Calculations on CsNbN2 (Fd-3m) with PET-OMat-S (machine-learned potential) yield an atomic volume of 22.8 Å³/atom. With N12-SX, we obtain for Mo₂CrO₈ (#164) a computed bandgap of 0.00 eV. Calculations on Sc2Bi2Sb2Te9 (Cm) (at 4 GPa) with r²SCAN+D3(BJ) yield a harmonic mean of the directional hole effective masses of 0.155 m₀. With SevenNet-0 (machine-learned potential), we obtain for ordered TiTa₁.₅Nb₁.₅ (#71) an atomic volume of 17.9 Å³/atom.